Task: estimate the one-shot HSE06 on r2SCAN+rVV10 orbitals and geometries result for the 6-cation-layer unsupported (101) slab of anatase TiO2 (space group I41/amd) (2×1 cell, bare faces, 2 gallium in place of titanium and 1 oxygen vacancy per 39 Å² cell, dopants in the middle layers) (remark: not checked against measurements).
Answer: solution energy (taking up β-Ga2O3 and giving off rutile TiO2) 0.867 eV per Ga

Task: estimate the r2SCAN+rVV10 result for a free-standing (001) slab of polar orthorhombic (Pca21) ZrO2 with 6 cation layers (c as the polar axis, (1×2) cell, adsorbates: 2 OH⁻ (positive face) and 2 H⁺ (negative face), defects per 53 Å² cell: 2 Ga_Zr and 1 V_O, dopant site: outermost cation layer at the positive polar face) (remark: not checked against measurements; includes a lasting rearrangement of the host).
Answer: dopant solution energy per Ga atom, β-Ga2O3 consumed and monoclinic ZrO2 released 0.147 eV per Ga